Q: What does PBE+D3 give for InBP2 in R3m?
A: The lowest zone-centre optic mode frequency (negative when imaginary) is 85.62 1/cm.

Task: estimate the PET-OMAD-S (machine-learned potential) result for SnGe2S3 in Cm.
Answer: lowest zone-centre optic mode frequency (negative when imaginary) 71.69 1/cm

Task: estimate the PBE result for B2 nickel monoaluminide in Pm-3m, No. 221 (under uniaxial strain of -1% in the [111] direction).
Answer: lowest zone-centre optic mode frequency (negative when imaginary) 292.6 1/cm

Task: estimate the LDA result for α-platinum dioxide in P-3m1, No. 164 (+3.6% biaxial strain parallel to (0001), zero out-of-plane strain).
Answer: lowest zone-centre optic mode frequency (negative when imaginary) 479.8 1/cm

Task: estimate the MACE-MPA-0 (machine-learned potential) result for the Ag-Cu-Au compound AgCu2Au in P3m1, No. 156.
Answer: lowest zone-centre optic mode frequency (negative when imaginary) 42.59 1/cm

Q: What does PBE give for antifluorite sodium sulfide?
A: The lowest zone-centre optic mode frequency (negative when imaginary) is 184.3 1/cm.

Q: What does MACE-MPA-0 (machine-learned potential) give for ScGaBN3 in Cm, No. 8?
A: The lowest zone-centre optic mode frequency (negative when imaginary) is -244.1 1/cm.

Q: What does PET-OMat-S (machine-learned potential) give for ordered HgS0.5Se0.5 in P3m1, No. 156?
A: The lowest zone-centre optic mode frequency (negative when imaginary) is 23.66 1/cm.

Q: What does LDA give for SnCdSeTe in R3m, No. 160?
A: The lowest zone-centre optic mode frequency (negative when imaginary) is 67.88 1/cm.

Task: estimate the PBEsol result for cubic perovskite CsCaF3 in Pm-3m.
Answer: lowest zone-centre optic mode frequency (negative when imaginary) 85.86 1/cm

Q: What does r²SCAN give for 8H-zinc sulfide in P63mc, No. 186?
A: The lowest zone-centre optic mode frequency (negative when imaginary) is 33.74 1/cm, the relative permittivity εr (electronic contribution, averaged over directions) is 5.424, the directionally averaged long-wavelength refractive index is 2.329 and the linear birefringence (e-ray index minus o-ray index) is 0.006.
Experimentally, ZnS (phase not stated) has a refractive index of 2.356 (Ag-activated). Experimentally, ZnS (wurtzite, P63mc) has a size of the birefringence of 0.02. Experimentally, ZnS (zincblende, F-43m) has an electronic permittivity of 5.14.

Task: estimate the PBE result for YRh3C in Pm-3m.
Answer: lowest zone-centre optic mode frequency (negative when imaginary) 113.2 1/cm

Task: estimate the revPBE result for lithium scandium aluminum oxide (Li2ScAlO4) in P-3m1, No. 164.
Answer: lowest zone-centre optic mode frequency (negative when imaginary) -163.3 1/cm

Q: What does PET-OMat-S (machine-learned potential) give for the Mn-Ni compound MnNi2 in P-3m1, No. 164?
A: The lowest zone-centre optic mode frequency (negative when imaginary) is 115.0 1/cm.

Q: What does PBEsol give for the V-Fe-Bi compound VFeBi in F-43m, No. 216?
A: The lowest zone-centre optic mode frequency (negative when imaginary) is 193.9 1/cm.

Task: estimate the GFN1-xTB (tight binding) result for NbW3S4Se4 in P3m1, No. 156.
Answer: lowest zone-centre optic mode frequency (negative when imaginary) 12.78 1/cm

Q: What does PET-MAD-S 1.6+D3(BJ) (machine-learned potential) give for In4GaN5 in R3m?
A: The lowest zone-centre optic mode frequency (negative when imaginary) is 52.83 1/cm.

Q: What does PBEsol give for perovskite-type rubidium niobate in Amm2, No. 38 (+2.4% [001] uniaxial strain, lateral dimensions fixed)?
A: The lowest zone-centre optic mode frequency (negative when imaginary) is 88.51 1/cm, the relative permittivity εr (electronic contribution, averaged over directions) is 5.133 and the directionally averaged long-wavelength refractive index is 2.266.

Task: estimate the PET-MAD-S 1.6 (machine-learned potential) result for ordered Ga0.5Al0.5Sb in R3m, No. 160 ((0001)-plane biaxial strain: +1%).
Answer: lowest zone-centre optic mode frequency (negative when imaginary) 45.57 1/cm

Task: estimate the PET-MAD-S 1.6 (machine-learned potential) result for titanium aluminum nitride (Ti3AlN) in Pm-3m, No. 221.
Answer: lowest zone-centre optic mode frequency (negative when imaginary) 219.9 1/cm

Q: What does MACE-MPA-0 (machine-learned potential) give for Ta6MnCoC8 in C2/m?
A: The lowest zone-centre optic mode frequency (negative when imaginary) is 78.90 1/cm.

Q: What does SevenNet-0 (machine-learned potential) give for ZnGe2O5 in P-1, No. 2?
A: The lowest zone-centre optic mode frequency (negative when imaginary) is 93.99 1/cm.

Q: What does PET-OMat-S (machine-learned potential) give for titanium molybdenum nitride (TiMoN2) in P63/mmc, No. 194?
A: The lowest zone-centre optic mode frequency (negative when imaginary) is 121.1 1/cm.

Q: What does PBEsol give for calcium magnesium silicide (CaMgSi) in P4/nmm, No. 129?
A: The lowest zone-centre optic mode frequency (negative when imaginary) is 139.1 1/cm.

Q: What does PET-MAD-S 1.6+D3(BJ) (machine-learned potential) give for AlBNAs in P-6m2, No. 187?
A: The lowest zone-centre optic mode frequency (negative when imaginary) is 36.21 1/cm.

Task: estimate the PET-MAD-S 1.6+D3(BJ) (machine-learned potential) result for InSbI6 in R3, No. 146.
Answer: lowest zone-centre optic mode frequency (negative when imaginary) 43.15 1/cm

Task: estimate the LDA result for ordered In0.5Ga0.5P0.5As0.5 in Pmm2, No. 25 ((001)-plane biaxial strain: +1.5%).
Answer: lowest zone-centre optic mode frequency (negative when imaginary) 66.56 1/cm

Task: estimate the PBEsol result for anatase-type zirconia in I41/amd, No. 141.
Answer: lowest zone-centre optic mode frequency (negative when imaginary) 126.9 1/cm, relative permittivity εr (electronic contribution, averaged over directions) 4.477, directionally averaged long-wavelength refractive index 2.116 and linear birefringence (e-ray index minus o-ray index) -0.048
When ZrO2 (baddeleyite, P21/c) is measured, the size of the birefringence is 0.07 (greatest minus least index). When ZrO2 (phase not stated) is measured, the electronic permittivity is 4.8 (refractive index squared) and the refractive index is 2.2 (at 633 nm).

Task: estimate the PBEsol result for Na2InScF6 in Fm-3m.
Answer: lowest zone-centre optic mode frequency (negative when imaginary) -124.2 1/cm

Task: estimate the PBE result for A15 Mo3Pt.
Answer: lowest zone-centre optic mode frequency (negative when imaginary) 90.51 1/cm

Task: estimate the r²SCAN result for titanium germanide (TiGe) in P63/mmc, No. 194.
Answer: lowest zone-centre optic mode frequency (negative when imaginary) 115.9 1/cm

Task: estimate the PET-MAD-S 1.6 (machine-learned potential) result for GeCSi10 in Cm, No. 8.
Answer: lowest zone-centre optic mode frequency (negative when imaginary) 115.2 1/cm